ωB97M-V/SMD//B3LYP-D4 run on wet-etch hydrolysis of the Si-O bond of Si(CH2NH2)(OH)2-OSiH3 by water with H3PO4 as helper (cluster stand-in for a low-k film or silane monolayer), with 3 extra explicit water molecules and 1 M etchant, via an associative route (remark: this method missed its lab check) finished: ΔE(TS2, H transfer) relative to separated reactants = -59.5 kJ mol⁻¹, electronic energy of the second reaction intermediate (adduct) measured from the reactants at infinite separation = -69.0 kJ mol⁻¹, electronic energy at the third saddle point (breaking Si···O bond, transfer of H) with the separated reactants taken as zero = -54.7 kJ mol⁻¹